| crystal | method | remark | surface energy per unit area [J/m^2] |
|---|---|---|---|
| half-Heusler YPdSb(100) surface | r2SCAN | may be polar | 1.1 |